We ran DFT (LDA) on a 2D sheet of monoclinic MoReS₄ (Cm) (N = 3 layers) and found that its work function Φ is 4.71 eV.
When trigonal CoNi₂ (0001) (P3̄m1) (film thickness 18.0 Å) is calculated with vdW-DF, the work function Φ is 4.59 eV.
We ran DFT-PBEsol on a slab cut parallel to the (001) plane of LiAg₂ (~14 Å thick ({0001} of the parent hexagonal lattice), outermost Ag replaced by Cd) and found that its work function Φ is 4.10 eV.
When orthorhombic IrCuAl₂ (1 1 0) (Cmme) (film thickness 8.7 Å) is calculated with DFT-PBE, the work function Φ is 4.71 eV.
We ran DFT-PBE on a slab cut parallel to the (110) plane of SiO₂ (thickness of about 12 Å, with substitution of the outermost O by S) and found that its work function Φ is 3.95 eV.
When E-phase TiNiSi (1 0 0) (film thickness 12.3 Å) is calculated with DFT-PBEsol, the work function Φ is 4.57 eV.
When the (010) surface of Ag2CuSn (P21/m) (4.6 Å film) is calculated with DFT-PBEsol, the work function Φ is 4.48 eV.
When the (100) surface of gamma-Nb4N3 (I4/mmm) (6.5 Å film) is calculated with DFT-PBEsol, the work function Φ is 3.41 eV.
When monoclinic RuCo₂ (0 0 1) (C2/m) (film thickness 11.4 Å) is calculated with DFT-PBEsol, the work function Φ is 4.51 eV.
When a slab cut parallel to the (001) plane of Ti₂Zn (thickness t ≈ 11 Å) is calculated with DFT-PBEsol, the work function Φ is 4.11 eV.
We ran DFT (LDA) on orthorhombic PtGe₂ (0 0 1) (Pnnm) (film thickness 4.4 Å) and found that its work function Φ is 5.07 eV.
When hexagonal MoTiC₂ (112̄0) (P6̄m2) (film thickness 7.1 Å) is calculated with DFT-r2SCAN, the work function Φ is 3.94 eV.
When a 2D sheet of Nb₃SnS₈ is calculated with DFT-PBE, the work function Φ is 5.40 eV.
We ran DFT-PBE on tetragonal PbBi (1 1 0) (P4/mmm) (film thickness 12.5 Å) and found that its work function Φ is 3.84 eV.
When tetragonal ordered Hf₀.₅Ti₀.₅N (1 0 0) (P4/nmm) (film thickness 4.7 Å) is calculated with DFT-PBEsol, the work function Φ is 3.15 eV.
We ran DFT (LDA) on a 2D sheet of hexagonal NbSeTe (P6₃mc) (N = 3 layers) (remark: doubtful) and found that its work function Φ is 5.31 eV.